Calculations on interstitial molecular O₂ in amorphous gallium zinc oxide (Ga:Zn = 2:1) (at a site beside a void where it rests at charge 0 as a triplet O2 molecule, with O bonded to no metal, and O bonded to Zn at 2.49 Å) with HISS (remark: a learned potential made the glass; not checked against measurements, and a related check on crystals missed; one site in one model) yield an effective electron–electron correlation energy U of 0.18 eV.

With DD-PBE0, we obtain for interstitial H in amorphous InGaZnO4 of low density (5.53 g/cm³) (mean over samples) (remark: a learned potential made the glass; the activation energy is too high, to judge by measurements) a minimax barrier for long-range diffusion starting at the lowest-energy site, charge state +1 of 1.42 eV.

With rev-vdW-DF2 on r²SCAN+rVV10 geometries, we obtain for one CH4 molecule in hydrogenated amorphous silicon carbide (SiC:H) with 42% H (modelled as Si40C44H60) (at one cell's lowest site, centred 2.24 Å from the nearest atom of the undisturbed glass, closest contact H to H 2.03 Å) (remark: not checked against measurements; the glass is a bond-switching model) a solution energy (relative to the free gas, negative if bound) of 0.19 eV.

With RPBE//rev-vdW-DF2, we obtain for Mo(CH3C(CH2)(CH3)N)((CH3)3CN)Cl2 adsorbed on Mo(110) (remark: the same calculation in rev-vdW-DF2 missed its lab check) an E_f [Mo(s)/CH₄(g)/NH₃(g)/HCl(g)/H₂(g) references] of 5.02 eV.